TaSiC2 in P3m1; rSCAN; electronic DOS in a window of about ±0.2 eV centered on the Fermi energy: 0.454 states/eV per atom; average Fermi velocity: 3.382 10⁵ m/s
ZrTa2Ge2Si4 in C2; GGA-PBEsol; electronic DOS in a window of about ±0.2 eV centered on the Fermi energy: 0.229 states/eV per atom
Sn2NbTiO6 (tin niobium titanium oxide) in I4mm, +3% biaxial strain in the (001) plane; LAK; electronic DOS in a window of about ±0.2 eV centered on the Fermi energy: 0.325 states/eV per atom
Ag4Bi intermetallic in Ccce; TPSS; electronic DOS in a window of about ±0.2 eV centered on the Fermi energy: 0.323 states/eV per atom
HfNbN2 (hafnium niobium nitride) in P-6m2; r²SCAN; electronic DOS in a window of about ±0.2 eV centered on the Fermi energy: 0.340 states/eV per atom; average Fermi velocity: 4.592 10⁵ m/s
ScFePd intermetallic in Imma, on the lattice of ScRuPd; GGA-PBE; electronic DOS in a window of about ±0.2 eV centered on the Fermi energy: 0.925 states/eV per atom; spin polarization P close to the Fermi level: -47.00 %; maximum local spin moment: 2.516 Bohr magnetons
WReS3Se in P3m1; GGA-PBE; electronic DOS in a window of about ±0.2 eV centered on the Fermi energy: 0.592 states/eV per atom; maximum local spin moment: 0.003 Bohr magnetons; spin polarization P close to the Fermi level: 16.62 %
NiCaOS in Pmmm; GGA-PBEsol; electronic DOS in a window of about ±0.2 eV centered on the Fermi energy: 0.559 states/eV per atom; average Fermi velocity: 3.613 10⁵ m/s; spin polarization P close to the Fermi level: -60.10 %; maximum local spin moment: 0.663 Bohr magnetons
Pt2Ge (platinum germanide) in P63/mmc, on the lattice of Co2Ge; GGA-PBE; electronic DOS in a window of about ±0.2 eV centered on the Fermi energy: 0.416 states/eV per atom
BaCd2S3 in Cmmm; optB88-vdW; electronic DOS in a window of about ±0.2 eV centered on the Fermi energy: 0.091 states/eV per atom
NbWS4 (niobium tungsten sulfide) in Cm, +0.8% uniaxial strain along [001]; PBE+D3(BJ); electronic DOS in a window of about ±0.2 eV centered on the Fermi energy: 0.448 states/eV per atom; E_strained − E_unstrained: 0.557 meV per atom; uniaxial stress σ (positive in tension): 1.591 GPa
CrN (chromium nitride) in P63/mmc; r²SCAN; electronic DOS in a window of about ±0.2 eV centered on the Fermi energy: 0.673 states/eV per atom